With DFT-HSE06, we obtain for the complex formed by substitutional Y on the Zr site and a missing O atom in HfZrO4 (hafnium zirconate) (Pc) (polar orthorhombic phase, Hf and Zr in alternate (001) planes, charge +2, spin 1/2, on the O site with 1 Hf and 2 Zr at a mean 2.11 Å, about C1 symmetry, nucleus: O with 2 Hf at 2.03 to 2.19 Å and 1 Zr at 2.15 Å, 4.97 Å from the atom with the most spin) a principal component of A(¹⁷O) with the smallest absolute value of 0.15 MHz, an oxygen-17 hyperfine interaction tensor eigenvalue with the middle absolute value of 0.22 MHz, a principal component of A(¹⁷O) with the largest absolute value of -10.9 MHz and a core-polarization contribution to the ¹⁷O isotropic hyperfine coupling constant of 3.04 MHz.
Calculations on the complex formed by substitutional Bi and substitutional Pt in Si (elemental silicon) (charge 0, spin 1/2, about Cs symmetry, nucleus: Si with 4 Si at 2.35 to 2.36 Å, 3.47 Å from the atom with the most spin) with PBEsol on HSE06 geometries (remark: the ground state is unsure) yield an integrated spin magnetization in the atom's Voronoi volume of 0.030 electrons.
With DFT-r2SCAN, we obtain for a single Ni impurity in porous organosilicate glass (SiCOH) with methyl groups numbering two-thirds of the Si atoms (εF = Eg/2, referenced to the VBM) (remark: not checked against measurements; the glass is a bond-switching model; a higher charge may be more stable) an energetically favoured charge state of 1 e.
Calculations on Mo on the Al sublattice at the Σ5 (310)[001] symmetric tilt GB of Cu3Au-type Al3Sc (1 solute atom per 1.06 nm²) with DFT-r2SCAN (remark: not checked against measurements) yield a Δ(2γ_int) per solute atom in the Rice-Wang model, solute at its most stable site on either fracture surface (negative = embrittling) of 1.01 eV, a W_sep(segregated) − W_sep(clean), solute at the lowest-energy site on either fracture surface of 0.15 J/m² and an E(solute at its most stable site on either fracture surface) − E(solute substituted in bulk Al3Sc) of -0.57 eV.
Calculations on the reaction 3/2 ScCp2Cl(g) + 11/2 SiH2I2(g) → ScSi(s) + 1/2 ScCl3(g) + 2 SiHI3(g) + 5/2 SiI2(g) + 15/2 C2H2(g) + 9/2 H2(g) with RPBE//rev-vdW-DF2 (remark: this method missed its lab check, putting depositions too far uphill) yield an electronic energy of reaction of 19.54 eV, a ΔrG at 200 °C, pi = 1 bar for every gas of 11.35 eV, a ΔrG at 300 °C, pi = 1 bar for every gas of 9.84 eV and a ΔrG at 400 °C, pi = 1 bar for every gas of 8.32 eV.
With PW6B95-D3(BJ)//ωB97X-D3(BJ), we obtain for an intermediate of the gas-phase ligand exchange Ni(CH2CHCH2)Cp + BCl3 → NiCpCl + BCl2CH2CHCH2 (total spin 0, having both the existing and the new bonds) (remark: not checked against measurements) a ΔH(298 K) relative to separated reactants of -60.4 kJ mol⁻¹.
Calculations on the aqueous equilibrium [Ce(H2O)8]³⁺ + C2O4²⁻ ⇌ [Ce(C2O4)(H2O)7]⁺ + H2O (ligand, in any protonation state: oxalate) with ωB97M-V/SMD//B3LYP-D4 with 12 explicit outer waters (remark: this method missed its lab check; the method's mean absolute error on like measurements is 2.5 log units) yield a log K for binding at 25 °C of 7.9 and a standard Gibbs free energy of reaction at 25 °C of -45.2 kJ mol⁻¹.
With HSE06 ΔSCF on r²SCAN geometries, we obtain for a Ga atom (with a share of the trapped electrons; neighbours O at 1.89, 1.90 and 1.97 Å; nearest metal Zn at 2.47 Å; 3.17 Å from the defect) at interstitial H (charge -1; as a hydroxyl; nearest metals Zn at 2.5 Å, Ga at 2.5 Å, Zn at 2.6 Å, Zn at 2.7 Å and Zn at 3.0 Å) in amorphous gallium zinc oxide with an atomic Ga:Zn ratio of 1:2 (remark: not checked against measurements; a learned potential made the glass; metals trap two of the electrons, and in HSE06 such forms are almost never as stable as charge +1; includes a lasting rearrangement of the glass; without the cell's charged background, about 0.2 eV higher per unit of positive charge) a ΔBE(Ga 2p) relative to the Ga mean in the defect-free film of -0.80 eV.
Calculations on a Ga atom (bonded to 5 O; 3.23 Å from the defect) at interstitial H (charge -1; as H on metal; nearest metals Ga at 1.7 Å, Zn at 1.7 Å, Ga at 3.0 Å, Ga at 3.1 Å and Ga at 3.2 Å) in amorphous gallium zinc oxide with an atomic Ga:Zn ratio of 5:1 with HSE06 on r²SCAN geometries (remark: such values missed their lab check; a learned potential made the glass; usually not the lowest form at this charge; includes a lasting rearrangement of the glass) yield a ⁷¹Ga QCC (C_Q) of -13.0 MHz.
With r²SCAN+rVV10//rev-vdW-DF2, we obtain for the reaction ZrCp2Cl2* → Zr(cyclo[CCHCHCHCH])CpCl2* + H* on Al-terminated D023-ZrAl3(110) (remark: the same calculation in rev-vdW-DF2 missed its lab check) an intrinsic activation energy of the surface step, from the adsorbed reactant of 0.89 eV and a transition-state energy referenced to the vapour-phase reactant of -0.15 eV.
With DFT-r2SCAN, we obtain for germanium interstitial in amorphous W2C (atom relaxed after insertion at the largest voids, unweighted mean over sites) (remark: this method missed its lab check; a learned potential made the glass; an estimate, as the glass settled further at some sites; single hops understate the barrier to diffusion) an insertion energy at the transition state of the easiest hop, with respect to bulk Ge of 3.44 eV.
With LDA + Kubo-Greenwood on PBEsol geometries, we obtain for randomly placed Zr atoms on Si sites in NiSi (Pnma) (3.1 per 100 lattice sites, or 6% of the Si sites, atoms at rest, averaged over directions) (remark: many defects may have changed form on relaxing) a residual electrical resistivity of 76.9 micro-ohm cm and a residual resistivity per unit defect concentration of 25 μΩ cm per % of sites.
Calculations on MoO2Br2 adsorbed on Mo(110) already carrying 23.2 B adatoms per square nanometre (1.12 nm² surface supercell) with rev-vdW-DF2 (remark: a ligand has nearly left the adsorbed molecule) yield a smallest bond length between Mo of the adsorbate and B of the surface of 2.29 Å, a smallest bond length between O of the adsorbate and B of the surface of 1.46 Å, a maximum Mo-Br bond length within the adsorbate of 2.53 Å and a maximum Mo-O bond length within the adsorbate of 2.19 Å.
With CCSD(T)//ωB97X-D3(BJ), we obtain for the gas-phase dissociative ionization e⁻ + PH2(SMe) → PH2 + SMe⁺ (rearranged) + 2 e⁻ (remark: not checked against measurements) a thermodynamic energy threshold E_thr at 0 K of 10.56 eV.
Calculations on the reaction H2* → 2 H* on Ru(0001) precovered with 0.6 cymene per nm² (1.59 nm² cell, cymene: p-cymene) with harmonic transition-state theory on r²SCAN+rVV10//rev-vdW-DF2 (remark: the same calculation in rev-vdW-DF2 missed its lab check on clean surfaces' barriers; any barrier to entering the layer is left out) yield a log10 γ (reaction probability per gas-phase collision with the surface, no blocking by the layer, 300 °C) of 0.0.
With DD-r²SCAN, we obtain for substitutional Sn on the Ti site in anatase titanium(IV) oxide (total spin moment of 1 μB in the +1 charge state and 0 μB in the 0 charge state) (remark: the host also self-traps holes; such values missed their lab check) a vertical photoionization energy for hole emission from charge state +1 of 2.16 eV.